[HSE] AuCaBaP [F-43m]: calculated smallest direct gap = 1.330 eV
[HSE] InIrFeHf [F-43m], under biaxial strain of -2.4% in the (110) plane (remark: doubtful): calculated smallest direct gap = 0.559 eV
[HSE] CdAs2 [I4_122], uniaxial [001] strain of -1.6%: calculated smallest direct gap = 1.567 eV, E_strain = 1.341 meV/atom, axial stress under uniaxial loading (tensile positive) = -1.071 GPa
[B1WC] AlInSb2 [Pmm2]: calculated smallest direct gap = 1.198 eV